compound, symmetry, case, functional, lattice parameter along the a axis [angstrom], cell length b [angstrom], c [angstrom], ρ_calc [g/cc], mean nearest-neighbor separation [angstrom], shortest Ba nearest-neighbour distance [angstrom]
RbBa2TaO5, Immm, -0.8% (010) biaxial strain, DFT (r2SCAN), 4.027, 6.571, 11.98, 6.505, 2.270, 2.633